Computed values

Within Boltzmann equation in r2SCAN+U, the barium vanadium oxide Ba2V3O9 [P21] is found to have an off-diagonal share of the phonon thermal conductivity at 300 K in an r2SCAN+U BTE calculation of 41.92 % and a mean phonon Γ/ω (r2SCAN+U, 300 K) of 5.2 %.